Computed values

Formula, Space group, System, Functional, Remark, Result
Cd4Te3Se, P-43m, -, GGA-PBE, -, ΔEf -0.50 eV atom⁻¹
In2GaAlO6, P-6m2, "Si_Al, 1 in 4", GGA-PBEsol, -, a-axis length 3.304 Å; c-axis length 11.99 Å; average nearest-neighbor distance at the 5-coordinate dopant site 1.774 Å; relative change in volume per atom 0.686 %
TaFeP, Pnma, "(001) surface, 13.7 Å film", GGA-PBEsol, doubtful, density of states N(E) averaged over approximately EF ± 0.2 eV 0.717 states/eV per atom
A15 Cr3Si, -, "Ga_Si, 25% Ga", GGA-PBE, -, density of states N(E) averaged over approximately EF ± 0.4 eV 0.710 states/eV per atom
CsRbNa2Be2F8, P3, -, PET-MAD-S 1.6 (machine-learned potential), -, ΔEf -3.27 eV atom⁻¹
NaLiSrGeS4, I-4, -, GGA-PBEsol, doubtful, "Hill-averaged Poisson ratio 0.315; speed of sound (shear waves, polycrystal) 2.348 km s⁻¹; θD from the mean sound velocity 280.6 K"
orthorhombic Cu2GeSe3, -, "(100) surface, 8.1 Å film", PBE+D3(BJ), doubtful, density of states N(E) averaged over approximately EF ± 0.2 eV 0.144 states/eV per atom
β-HgS, F-43m, "Li_Hg, 1 in 16", r²SCAN, -, a-axis length 5.896 Å; average nearest-neighbor distance at the 4-coordinate dopant site 2.423 Å; relative change in volume per atom -2.041 %